Computed values

Ga1 In1 O4 Zn1 (space group P2/m, no. 10), oxygen–tungsten complex (O<sub>i</sub>–W<sub>In</sub>), cation-ordered structure, In site coordinated by 6 O, average distance 2.19 Å, total magnetic moment 0 μB for q = +3 and 1 μB for q = +2, metastable configuration for q = +3; HSE06 (remark: a lower electronic state was found; one charge is never the lowest (negative U); the carrier changes its orbital on the way; such barriers missed their lab check, and real ones can be far lower); classical electron capture barrier at charge +3 from the configuration coordinate diagram: 0.00 eV; classical barrier for hole capture at charge state +2 (configuration-coordinate diagram): 0.22 eV
gaseous GeMe2(vinyl), name: dimethyl(vinyl)germanium; binary-encounter-Bethe (BEB) theory on G0W0 levels//ωB97X-D3(BJ) (remark: not checked against measurements); electron energy at the peak of the ionisation cross section: 66 eV